Task: estimate the r2SCAN result for an O atom (bonded to 1 In, 2 Ga and 1 Zn; 2.91 Å from the defect) at an O vacancy (charge +2; the missing O was bonded to 2 In and 1 Ga; nearest metals Ga at 2.4 Å, In at 2.5 Å, In at 2.5 Å, Ga at 3.0 Å and Zn at 3.1 Å) in a-InGaZnO₄ (remark: such values missed their lab check; a learned potential made the glass).
Answer: C_Q(¹⁷O) 2.56 MHz and quadrupolar asymmetry parameter ηQ 0.81